{"formula": "niobium diselenide", "sg": "#187", "xc": "HSE06", "calculated energy gap [eV]": 0.00, "experiment": "NbSe2 (2H, P63/mmc): band gap 0 eV (a metal, no gap)"}